HLE17 run on CuIn₃P₂Se₂ [P4̄m2] finished: effective mass of electrons = 0.07 m0
DFT (LDA) run on CaCdBr₂ [R3̄m] finished: effective mass of electrons = 0.37 m0
N12 run on CsK2I3 [P-3m1] finished: effective mass of electrons = 0.35 m0
DFT-HSE06 run on Cs₄TeSe [P4/mmm] finished: effective mass of electrons = 0.33 m0
MGGAC run on Hf₃TiN₄Br₄ [Pm] finished: effective mass of electrons = 1.18 m0
OFR2 run on MgCuP [P6₃mc] finished: effective mass of electrons = 0.35 m0
PBEsol+SOC run on Al₃P₂As [P3m1] finished: effective mass of electrons = 0.32 m0
r2SCAN+D3(BJ) run on RbHgBiF₆ [P312] (remark: doubtful) finished: effective mass of electrons = 5.77 m0